{"formula": "hexagonal gallium mononitride", "case": "platinum substituting for gallium, 0 charge state, S = 3/2, near-C3v symmetry", "xc": "r2SCAN on HSE06 geometries", "total spin-up minus spin-down population of the Ga atoms [electrons]": 0.11, "total spin-up minus spin-down population of the N atoms [electrons]": 1.40, "total spin-up minus spin-down population of the Pt atoms [electrons]": 1.49}
{"formula": "indium gallium zinc oxide", "sg": "P2/m", "case": "complex formed by tungsten substituting for indium and a gallium monovacancy, Ga and Zn arranged in rows, spin-1/2 defect of charge +1, on the In site surrounded by 6 O at 2.19 Å on average, symmetry close to C1", "xc": "DD-PBE0 on HSE06 geometries", "remark": "not fully relaxed", "total spin-up minus spin-down population of the Ga atoms [electrons]": -0.01, "total spin-up minus spin-down population of the In atoms [electrons]": 0.00, "total spin-up minus spin-down population of the O atoms [electrons]": 0.99, "total spin-up minus spin-down population of the W atoms [electrons]": 0.00, "total spin-up minus spin-down population of the Zn atoms [electrons]": 0.02}
{"formula": "β-gallium sesquioxide", "case": "manganese substituting for gallium, 0 charge state, total spin 2, Ga site with 6 bonds to O averaging 2.00 Å, approximate point group C1", "xc": "PBEsol on HSE06 geometries", "total spin-up minus spin-down population of the Ga atoms [electrons]": 0.06, "total spin-up minus spin-down population of the Mn atoms [electrons]": 3.62, "total spin-up minus spin-down population of the O atoms [electrons]": 0.33}